{"formula": "BPSG with an atomic ratio B:P:Si = 3:2:14 (modeled as Si₂₈B₆P₄O₇₅)", "case": "reaction P-O + NH3 → P-NH2 + H-O of one molecule with one P-O bond, at one 1.58 Å bond picked as typical, with the attacked P bonded to 4 O, and the leaving O to 1 B and 1 P at an angle of 140° to the bond, at the transition state", "xc": "r2SCAN+rVV10", "remark": "the glass is a bond-switching model; other bonds change too", "QTAIM charge of the attacked P center [e]": 3.72, "Bader charge q(O) of the leaving atom [e]": -1.52, "net Bader charge on the reacting molecule's N [e]": -1.49, "QTAIM charge of the transferred H atom [e]": 0.58}
{"formula": "phosphorus-doped oxide (PSG) with 1 P per 8 Si (Si₃₂P₄O₇₄ cell)", "case": "reaction P=O + H2O → P(OH)-OH of one molecule with one P=O bond, at one 1.45 Å bond picked for a low transition state and for a low product, with the attacked P bonded to 4 O, and the double bond's O to 1 P, in the product", "xc": "r2SCAN+rVV10", "remark": "the glass is a bond-switching model", "QTAIM charge of the attacked P center [e]": 3.77, "q_Bader(double-bond O) [e]": -1.40, "net Bader charge on the reacting molecule's O [e]": -1.42, "QTAIM charge of the transferred H atom [e]": 0.67}